DFT results

With rev-vdW-DF2, we obtain for a 2D sheet of Cu1 O2 Sn1 (space group P4mm) (thickness of 2 layers) (remark: doubtful) a WF of 5.36 eV.
Calculations on the (110) surface of fct CoPt (film thickness 3.8 Å) with DFT (PBE) yield a WF of 5.13 eV.
With DFT (PBEsol), we obtain for the (010) surface of FeB-type TiB (film thickness 7.6 Å) a WF of 3.93 eV.
Calculations on the (111) surface of vacancy-ordered double perovskite Rb2WCl6 (space group Fm-3m) (17.0 Å film) with DFT (PBE) yield a WF of 3.97 eV.